First-principles data

r2SCAN+rVV10 run on BiLaSr (space group P4/nmm) finished: spin polarisation P(EF) = -76 %
DFT (r2SCAN) run on CeGeHMg (space group P4/nmm) finished: spin polarisation P(EF) = 83 %